Simulation summary

formula  space group  case  functional  result
ordered Al0.6In0.4N  Immm  keeping the Sc3In2N5 lattice  rSCAN  conduction-band effective mass 0.14 m₀
Ga2Se3 (gallium sesquiselenide)  P61  biaxial ε∥ = +1%, (10-10) plane  HSE06  unit cell dimension c 19.28 Å; calculated density 4.828 g cm⁻³; avg. NN distance rNN 2.386 Å; shortest Se nearest-neighbour distance 2.337 Å; distance from Se to its farthest first-shell neighbor 2.487 Å; strain along the (10-10) plane normal -0.544 %
C6H8Cl2N2Pd  P2/c  -  PBEsol  conduction-band effective mass 1.71 m₀
Sr4CrFeO6  C2/m  +1.6% uniaxial strain along [001], other dimensions held  LDA  largest on-site spin moment 3.342 μB